First-principles data

With PBEsol, we obtain for FeSn2 [Fmmm] (-1% uniaxial strain along [001]) a length of lattice vector a of 5.262 Å, a b-axis length of 9.110 Å, a length of lattice vector c of 9.023 Å, a density ρ of 9.008 g cm⁻³, a mean NN distance of 2.702 Å and a shortest Fe–X distance (X in the first shell) of 2.631 Å.
Calculations on Ge7Sn [Amm2] with r2SCAN+D3(BJ) yield a formation energy from the elements of 0.04 eV/atom.